{"formula": "low-density a-InGaZnO₄ (ρ = 4.75 g/cm³)", "case": "In atom (with a share of the trapped electrons; neighbours O at 2.01, 2.18 and 2.21 Å; nearest metal In at 2.77 Å; 2.19 Å from the defect) at an O vacancy (charge 0; the missing O was bonded to 2 In and 1 Zn; nearest metals In at 2.1 Å, In at 2.2 Å, Zn at 2.5 Å, Zn at 2.8 Å and Zn at 3.6 Å)", "xc": "LAK on r2SCAN geometries", "remark": "such values missed their lab check, which had only other elements; a learned potential made the glass", "¹¹⁵In quadrupolar coupling constant C_Q [MHz]": -378, "electric-field-gradient (EFG) asymmetry η": 0.77}
{"formula": "a-In₂O₃", "case": "In atom (bonded to 5 O; 2.95 Å from the defect) at an O vacancy (charge +2; the missing O was bonded to 4 In; nearest metals In at 2.2 Å, In at 2.5 Å, In at 2.9 Å, In at 3.0 Å and In at 3.6 Å)", "xc": "r2SCAN", "remark": "such values missed their lab check, which had only other elements; a learned potential made the glass", "¹¹⁵In quadrupolar coupling constant C_Q [MHz]": 295, "electric-field-gradient (EFG) asymmetry η": 0.46}
{"formula": "amorphous In-Ga-Zn oxide (In:Ga:Zn = 4:2:3)", "case": "In atom (bonded to 5 O at 2.07 to 2.27 Å), defect-free, quenched sample 4", "xc": "LAK on r2SCAN geometries", "remark": "such values missed their lab check, which had only other elements; a learned potential made the glass", "¹¹⁵In quadrupolar coupling constant C_Q [MHz]": 201}
{"formula": "amorphous mixed oxide of indium, gallium and zinc in the atomic proportions 2:1:1", "case": "In atom (bonded to 5 O and 1 H; to 5 O without the defect; 2.08 Å from the defect) at interstitial H (charge -1; as H on metal; nearest metals Ga at 1.8 Å, In at 2.1 Å, Zn at 2.6 Å, Zn at 2.7 Å and In at 3.0 Å)", "xc": "HSE06 on r2SCAN geometries", "remark": "such values missed their lab check, which had only other elements; a learned potential made the glass; usually not the lowest form at this charge", "¹¹⁵In quadrupolar coupling constant C_Q [MHz]": -182}
{"formula": "amorphous mixed oxide of indium, gallium and zinc in the atomic proportions 2:2:1", "case": "In atom (bonded to 6 O; 2.87 Å from the defect) at interstitial H (charge +1; as a hydroxyl; nearest metals Ga at 2.4 Å, Zn at 2.6 Å, In at 2.7 Å, Ga at 2.8 Å and In at 2.9 Å)", "xc": "HSE06 on r2SCAN geometries", "remark": "such values missed their lab check, which had only other elements; a learned potential made the glass", "¹¹⁵In quadrupolar coupling constant C_Q [MHz]": -162}
{"formula": "amorphous In-Ga oxide (In:Ga = 1:1)", "case": "In atom (bonded to 6 O; 3.22 Å from the defect) at an O vacancy holding two H (charge +2; as one H on metal and a hydroxyl; the missing O was bonded to 1 In and 2 Ga; nearest metals Ga at 1.6 Å, In at 2.1 Å, Ga at 2.7 Å, Ga at 3.0 Å and In at 3.2 Å)", "xc": "r2SCAN", "remark": "such values missed their lab check, which had only other elements; a learned potential made the glass", "¹¹⁵In quadrupolar coupling constant C_Q [MHz]": 176, "electric-field-gradient (EFG) asymmetry η": 0.68}
{"formula": "amorphous In-Ga-Zn oxide (In:Ga:Zn = 3:1:2)", "case": "In atom (bonded to 6 O; 3.95 Å from the defect) at an O vacancy holding one H (charge +1; as H on metal; the missing O was bonded to 2 In, 1 Ga and 1 Zn; nearest metals In at 2.0 Å, In at 2.2 Å, Ga at 2.3 Å, Zn at 2.9 Å and Ga at 3.3 Å)", "xc": "r2SCAN", "remark": "such values missed their lab check, which had only other elements; a learned potential made the glass", "¹¹⁵In quadrupolar coupling constant C_Q [MHz]": 233, "electric-field-gradient (EFG) asymmetry η": 0.37}
{"formula": "amorphous mixed oxide of indium, gallium and zinc in the atomic proportions 4:1:1", "case": "In atom (bonded to 6 O; 3.20 Å from the defect) at interstitial H (charge -1; as a hydroxyl; nearest metals In at 2.5 Å, Zn at 2.6 Å, In at 2.7 Å, In at 2.7 Å and In at 3.0 Å)", "xc": "HSE06 on r2SCAN geometries", "remark": "such values missed their lab check, which had only other elements; a learned potential made the glass; it may ionize in a larger cell; metals trap two of the electrons, and in HSE06 such forms are almost never as stable as charge +1", "¹¹⁵In quadrupolar coupling constant C_Q [MHz]": 202}
{"formula": "amorphous InGaO_x (In/Ga = 1/2)", "case": "In atom (bonded to 6 O at 2.07 to 2.39 Å), melt-quench model no. 1, without defects", "xc": "r2SCAN", "remark": "such values missed their lab check, which had only other elements; a learned potential made the glass", "¹¹⁵In quadrupolar coupling constant C_Q [MHz]": 239, "electric-field-gradient (EFG) asymmetry η": 0.72}
{"formula": "amorphous In-Ga oxide (In:Ga = 3:1)", "case": "In atom (bonded to 6 O; 3.01 Å from the defect) at interstitial H (charge +1; as a hydroxyl; nearest metals In at 2.7 Å, In at 2.8 Å, In at 2.8 Å, In at 3.0 Å and In at 3.0 Å)", "xc": "HSE06 on r2SCAN geometries", "remark": "such values missed their lab check, which had only other elements; a learned potential made the glass; includes a lasting rearrangement of the glass", "¹¹⁵In quadrupolar coupling constant C_Q [MHz]": -180}
{"formula": "amorphous In-Ga-Zn oxide (In:Ga:Zn = 1:1:4)", "case": "In atom (bonded to 5 O and 1 H; to 5 O without the defect; 1.91 Å from the defect) at interstitial H (charge -1; as H on metal; nearest metals Zn at 1.7 Å, In at 1.9 Å, Zn at 2.5 Å, In at 2.9 Å and Zn at 3.2 Å)", "xc": "r2SCAN", "remark": "such values missed their lab check, which had only other elements; a learned potential made the glass; usually not the lowest form at this charge", "¹¹⁵In quadrupolar coupling constant C_Q [MHz]": 155, "electric-field-gradient (EFG) asymmetry η": 0.30}